1. MgSnGe4O6 (Pmm2): r2SCAN (remark: doubtful: it includes the strain energy of another functional's geometry) enthalpy of formation -1.4 eV atom⁻¹
2. rh-In2O3 (0001) surface, 12.1 Å film: rVV10 valence band maximum below the vacuum level 6.3 eV [experiment: In2O3 (Ia-3): ionisation energy = 8.15 eV]
3. Ti2MnCo (P4/mmm): PBE density of states within about 0.2 eV of the Fermi energy 0.458 states/eV per atom, average electron speed at the Fermi level 2.600 10⁵ m/s
4. Al2NP (R3m): PBEsol frequency of the lowest Γ-point optical mode (negative values denote imaginary frequencies) 147.6 1/cm
5. β-NaFeO2-type MgSiN2 (010) surface, 12.9 Å film: PBEsol γ_surf 2.1 J/m²
6. GaAlSb2 (Pm), neutral Sb vacancy (site 3 of 6), 24-atom cell, from the pure elements: WC (remark: doubtful: it includes the strain energy of another functional's geometry) formation energy E_f 3.0 eV
7. MnCoO3 (R-3): PBE (remark: not the ground state) average volume per atom 10 Å^3/atom
8. zincblende BN (110) surface, 5.1 Å film: PBE0@PBE calculated energy band gap 4.7 eV [experiment: bulk BN (zincblende, F-43m): band gap = 6.4 eV (300 K, indirect)]
9. antifluorite Li2S (Fm-3m), Cd substituting for Li, 1 in 32: PBEsol M_tot per cell 1 Bohr magnetons, maximum site-projected spin moment 0.170 Bohr magnetons
10. GaAl4P4As (11-20) surface (R3m), 3.9 Å film: AM05 (remark: doubtful: it includes the strain energy of another functional's geometry) γ_surf 0.7 J/m²
11. BiSbCr2O6 (R3): MACE-MPA-0 (machine-learned potential) elastic Debye temperature θD 283.6 K
12. RuCoAl4 (I4/mmm): PET-OMat-S (machine-learned potential) max. Γ phonon freq. (computed cell) 443.5 1/cm
13. CsPbBr2Cl (P4/mmm): PBEsol0 (remark: doubtful: it includes the strain energy of another functional's geometry) E_mix (ref. CsPbBr3 and CsPbCl3, both Pm-3m) 0.267 meV per atom
14. Ni2GeSi (Pmn21), (100) surface, 3.4 Å film: LDA density of states within about 0.2 eV of the Fermi energy 0.697 states/eV per atom
15. Ca2TiSnO6 (I4/m): SevenNet-l3i5+D3(BJ) (machine-learned potential) max. Γ phonon freq. (computed cell) 797.7 1/cm
16. GaSb-I: PBE enthalpy of formation -0.2 eV atom⁻¹ [experiment: formation enthalpy = -41.7 kJ/mol (ZnS type, 298 K)]